{"compound": "Ru2Ni", "space_group": "P-3m1", "system": "+2.4% biaxial strain in the (0001) plane", "method": "r2SCAN", "strain along the (0001) plane normal [%]": -1.220}
{"compound": "GaInBP3", "space_group": "P3m1, No. 156", "system": "biaxially strained by +0.5% in the (0001) plane", "method": "HSE06", "strain along the (0001) plane normal [%]": -0.217}
{"compound": "Cr3N", "space_group": "P6322", "system": "-1.5% biaxial strain in the (0001) plane", "method": "r2SCAN", "strain along the (0001) plane normal [%]": 1.394}
{"compound": "indium monotelluride (InTe)", "space_group": "R-3m, No. 166", "system": "biaxially strained by -1.6% in the (0001) plane", "method": "r2SCAN+D3(BJ)", "strain along the (0001) plane normal [%]": 1.062}
{"compound": "Al2Ca3Te6", "space_group": "R3, No. 146", "system": "biaxially strained by -3% in the (0001) plane", "method": "PBEsol", "strain along the (0001) plane normal [%]": 1.786}
{"compound": "SnPb3Se4", "space_group": "R-3m, No. 166", "system": "biaxially strained by -1% in the (0001) plane", "method": "r2SCAN", "strain along the (0001) plane normal [%]": 1.022}
{"compound": "Mo3WS6Te2", "space_group": "P3m1, No. 156", "system": "biaxially strained by +1.2% in the (0001) plane", "method": "r2SCAN+rVV10", "strain along the (0001) plane normal [%]": -0.529}
{"compound": "AlIn3Sb2As2", "space_group": "R3m, No. 160", "system": "biaxially strained by -1.2% in the (0001) plane", "method": "r2SCAN", "strain along the (0001) plane normal [%]": 0.682}
{"compound": "α-quartz germanium dioxide", "system": "biaxially strained by -3% in the (0001) plane", "method": "r2SCAN", "strain along the (0001) plane normal [%]": 1.389}
{"compound": "tin sesquioxide (Sn2O3)", "space_group": "R-3, No. 148", "system": "biaxially strained by +2.4% in the (0001) plane", "method": "r2SCAN+rVV10", "strain along the (0001) plane normal [%]": -2.634}
{"compound": "Ge3C", "space_group": "R-3m, No. 166", "system": "biaxially strained by +2.4% in the (0001) plane", "method": "r2SCAN", "strain along the (0001) plane normal [%]": -0.736}
{"compound": "Mg4ZnS3Se2", "space_group": "R3m", "system": "-1% biaxial strain in the (0001) plane", "method": "r2SCAN", "strain along the (0001) plane normal [%]": 0.728}
{"compound": "AlGa3PAs3", "space_group": "P3m1, No. 156", "system": "biaxially strained by +1% in the (0001) plane", "method": "HSE06", "strain along the (0001) plane normal [%]": -0.374}
{"compound": "PdPtLa2P2", "space_group": "P-6m2, No. 187", "system": "biaxially strained by -2% in the (0001) plane", "method": "r2SCAN", "strain along the (0001) plane normal [%]": 2.051}
{"compound": "InGa4P2As3", "space_group": "R3m", "system": "+2.4% biaxial strain in the (0001) plane", "method": "HSE06", "strain along the (0001) plane normal [%]": -1.035}
{"compound": "ZrSrN2", "space_group": "R-3m, No. 166", "system": "biaxially strained by +3.6% in the (0001) plane", "method": "HSE06", "strain along the (0001) plane normal [%]": -1.434}
{"compound": "Mg5ZnO6", "space_group": "P-3m1", "system": "+1.5% biaxial strain in the (0001) plane", "method": "r2SCAN", "strain along the (0001) plane normal [%]": -0.625}
{"compound": "SnHfS4", "space_group": "P3m1, No. 156", "system": "biaxially strained by -0.75% in the (0001) plane", "method": "r2SCAN+D3(BJ)", "strain along the (0001) plane normal [%]": 0.444}
{"compound": "Zn3Hg2Cd3S8", "space_group": "P3m1, No. 156", "system": "biaxially strained by -2% in the (0001) plane", "method": "HSE06", "strain along the (0001) plane normal [%]": 1.516}
{"compound": "ZnMgS2", "space_group": "R3m, No. 160", "system": "biaxially strained by -3% in the (0001) plane", "method": "r2SCAN", "strain along the (0001) plane normal [%]": 2.106}
{"compound": "Al2In3P2As3", "space_group": "R3m, No. 160", "system": "biaxially strained by +1% in the (0001) plane", "method": "HSE06", "strain along the (0001) plane normal [%]": -0.531}
{"compound": "rhodium (Rh)", "space_group": "P63/mmc, No. 194", "system": "biaxially strained by -1% in the (0001) plane", "method": "r2SCAN", "strain along the (0001) plane normal [%]": 0.634}
{"compound": "kotulskite (PdTe)", "space_group": "P63/mmc", "system": "+1% biaxial strain in the (0001) plane", "method": "r2SCAN", "strain along the (0001) plane normal [%]": -1.008}
{"compound": "AlGa3N4", "space_group": "P3m1, No. 156", "system": "biaxially strained by -1.2% in the (0001) plane", "method": "r2SCAN", "strain along the (0001) plane normal [%]": 0.568}